Compound & Case & Method & Remark & Result \\
\hline
α-Ga$_2$O$_3$:Ce (R-3c) with Ce_Ga on 3.12% of Ga sites, 1.3×10²¹ cm⁻³ & neutral dopants on a regular lattice, r2SCAN cell of the dopant-free crystal, SOC off & DFT (r2SCAN) & not checked against measurements; dopant states pin the Fermi level, so the carrier count is an estimate & root-mean-square matrix element for electron scattering by dopants, multiplied by the cell volume, at wavevector transfer 0.70 Å⁻¹ and 1.31 eV from the band edge 49 eV Å³ \\
Ti-doped ZnO (P63mc, 6.25% of Zn sites substituted, 2.6×10²¹ cm⁻³) & periodic array of neutral dopants, undoped r2SCAN lattice, site symmetry m, no SOC & DFT (r2SCAN) & not checked against measurements; another form is close in energy, and other methods may prefer it & root-mean-square matrix element for electron scattering by dopants, multiplied by the cell volume, at wavevector transfer 0.60 Å⁻¹ and 1.05 eV from the band edge 20 eV Å³ \\
wurtzite CdSe (P63mc) with Cl on 1.39% of the Se sites (2.4×10²⁰ cm⁻³) & periodic array of neutral dopants, at the undoped r2SCAN+rVV10 lattice, no spin-orbit coupling & LAK on r2SCAN geometries & not checked against measurements & root-mean-square matrix element for electron scattering by dopants, multiplied by the cell volume, at wavevector transfer 0.30 Å⁻¹ and 0.56 eV from the band edge 170 eV Å³ \\
Br-doped ZnTe (F-43m, 6.25% of Te sites substituted, 1.1×10²¹ cm⁻³) & neutral dopants in a periodic supercell, lattice constants fixed at the undoped r2SCAN+rVV10 values, without SOC & LAK on r2SCAN geometries & not checked against measurements & root-mean-square matrix element for electron scattering by dopants, multiplied by the cell volume, at wavevector transfer 1.03 Å⁻¹ and 0.39 eV from the band edge 87 eV Å³ \\
heavily doped Ge (Fd-3m) with Pb substituting for 0.781% of the host atoms (3.4×10²⁰ cm⁻³) & periodically doped with neutral impurities, r2SCAN cell parameters from before doping, excluding SOC, CB edge read at the L point & TASK on r2SCAN geometries & not checked against measurements & root-mean-square matrix element for electron scattering by dopants, multiplied by the cell volume, at wavevector transfer 0.96 Å⁻¹ and 0.02 eV from the band edge 38 eV Å³ \\
Pb-doped Si$_3$Ge (P-4m2, 2.08% of Si sites substituted, 7.5×10²⁰ cm⁻³) & long-range-ordered alloy, q = 0 dopant with periodic images, nearest neighbors 2 Si and 2 Ge, r2SCAN lattice of the undoped host, site point group mm2, no SOC & HSE06 on r2SCAN geometries & not checked against measurements; another form is close in energy, and other methods may prefer it & root-mean-square matrix element for electron scattering by dopants, multiplied by the cell volume, at wavevector transfer 0.57 Å⁻¹ and 0.21 eV from the band edge 39 eV Å³ \\
In-site-doped InGaZnO$_4$ (R3m, Lu/(Lu + In) = 6.25 at.%, N_Lu = 7.7×10²⁰ cm⁻³) & Ga/Zn layer-ordered crystal, periodic neutral dopants, pristine r2SCAN cell, no SOC & TASK on r2SCAN geometries & not checked against measurements & root-mean-square matrix element for electron scattering by dopants, multiplied by the cell volume, at wavevector transfer 0.60 Å⁻¹ and 1.09 eV from the band edge 47 eV Å³ \\
InGaZnO$_4$ in the R3m structure with 11.1% B occupancy of the Ga positions (dopant density 1.4×10²¹ cm⁻³) & host crystal with unmixed Ga and Zn layers at its undoped r2SCAN lattice constants, regularly spaced neutral dopants on sites with mirror symmetry only, without spin-orbit effects & LAK on r2SCAN geometries & not checked against measurements; another form is close in energy, and other methods may prefer it & root-mean-square matrix element for electron scattering by dopants, multiplied by the cell volume, at wavevector transfer 0.73 Å⁻¹ and 1.51 eV from the band edge 50 eV Å³ \\
InAlP2 (P-4m2) with Se on 1.56% of the P sites (3.4×10²⁰ cm⁻³) & ordered alloy, periodic array of neutral dopants, at the undoped r2SCAN lattice, no spin-orbit coupling & DFT (r2SCAN) & not checked against measurements & root-mean-square matrix element for electron scattering by dopants, multiplied by the cell volume, at wavevector transfer 1.11 Å⁻¹ and 0.14 eV from the band edge 95 eV Å³ \\
substitutionally Hf-doped MgZnO$_2$ (Pmc21), Hf_Mg on 3.12% of the Mg sites, 6.6×10²⁰ cm⁻³ & ordered alloy phase, periodic dopants in the neutral charge state, undoped r2SCAN lattice vectors, spin-orbit effects omitted & DFT (r2SCAN) & not checked against measurements & root-mean-square matrix element for electron scattering by dopants, multiplied by the cell volume, at wavevector transfer 0.56 Å⁻¹ and 0.78 eV from the band edge 100 eV Å³ \\
GaAlAs2 (P-4m2) with Te on 1.56% of the As sites (3.4×10²⁰ cm⁻³) & ordered alloy, periodic array of neutral dopants, at the undoped r2SCAN lattice, no spin-orbit coupling & TASK on r2SCAN geometries & not checked against measurements & root-mean-square matrix element for electron scattering by dopants, multiplied by the cell volume, at wavevector transfer 1.11 Å⁻¹ and 0.00 eV from the band edge 14 eV Å³ \\
MgZnO2 (Pmc21) with Al on 6.25% of the Mg sites (1.3×10²¹ cm⁻³) & ordered alloy, periodic array of neutral dopants, at the undoped r2SCAN lattice, no spin-orbit coupling & TASK on r2SCAN geometries & not checked against measurements & root-mean-square matrix element for electron scattering by dopants, multiplied by the cell volume, at wavevector transfer 0.74 Å⁻¹ and 1.26 eV from the band edge 36 eV Å³ \\